Simulation summary

Q: What does PBEsol, for one domain at 0 K give for KBa4Be4V2O6(BO3)4ICl2 (space group P4_2nm)?
A: The size of the longitudinal piezoelectric coefficient d along c is 11.5 pC/N.

Q: What does r2SCAN, for one domain at 0 K give for Zn2ZrTiN4 (space group Pmc2_1)?
A: The size of the longitudinal piezoelectric coefficient d along c is 18.4 pC/N.

Q: What does r2SCAN, for one domain at 0 K give for LiHoMgWN4 (space group Pna2_1)?
A: The size of the longitudinal piezoelectric coefficient d along c is 136.1 pC/N.

Task: estimate the r2SCAN, for one domain at 0 K result for NaBa4Sc2B8O18Cl3 (space group P4_2nm).
Answer: size of the longitudinal piezoelectric coefficient d along c 9.5 pC/N

Task: estimate the r2SCAN, for one domain at 0 K result for LaAlN2 (space group P3_121).
Answer: size of the longitudinal piezoelectric coefficient d along c 0.0 pC/N

Task: estimate the r2SCAN+rVV10, for one domain at 0 K result for BaCdSiS4 (space group Ama2).
Answer: size of the longitudinal piezoelectric coefficient d along c 3.3 pC/N

Q: What does r2SCAN+U, for one domain at 0 K give for GdFeO3 (space group P63cm)?
A: The size of the longitudinal piezoelectric coefficient d along c is 0.9 pC/N.

Task: estimate the r2SCAN, for one domain at 0 K result for orthorhombic magnesium germanium nitride (space group Pna2_1).
Answer: size of the longitudinal piezoelectric coefficient d along c 6.1 pC/N